{"compound": "AlN(0001) with 75% F coverage relative to the top-layer Al sites", "system": "surface Al atom (bonded to 3 N, and to C of the adsorbate; 1.7 Å below the adsorbate-free surface's top heavy atom; Al-N 1.88 Å, Al-adsorbate C 2.13 Å) beside intact adsorbed GaMe3, 1.00 nm⁻² coverage", "method": "PBEsol ΔSCF on r2SCAN+rVV10 geometries", "remark": "its lab check passed, but had no case like this; the slab has an unscreened polarization field; the slab's own field lowers the top's lines by roughly 0.55 eV against the substrate's; at best metastable, as a reacted form is lower; a bond of the surface opens", "Al 2p3/2 binding energy shift relative to the substrate peak [eV]": 0.32}
{"compound": "bare, unpassivated amorphous Al2O3", "system": "surface Al atom (bonded to 5 O; 2.4 Å below the adsorbate-free surface's top heavy atom) beside reacted acetylacetone (enol) (split into C5H7O2 (on Al) and H (on O)), 0.90 nm⁻² coverage", "method": "PBEsol ΔSCF on r2SCAN+rVV10 geometries", "remark": "one small patch, and a learned potential made the glass; other products may be lower", "Al 2p3/2 binding energy shift relative to the substrate peak [eV]": 0.04}
{"compound": "α-cristobalite SiO2(101) with 4.9 single silanols per nm²", "system": "Al atom (in C3H11AlNO3; bonded to H, O and N, and to O of the surface) of the adsorbed product of the step O-AlH2(NMe3)* + O3 → O-AlH(NMe3)(OOOH)* (earlier: AlH3(NMe3) binds at O-H and loses H as H2), coverage 0.61 per nm²", "method": "HSE06 ΔSCF on r2SCAN+rVV10 geometries", "remark": "not checked against measurements; the product may have lower forms", "core-level Al 2p3/2 binding-energy shift (relative to Al bonded to 3 H and N in gaseous AlH3(NMe3)) [eV]": 1.56}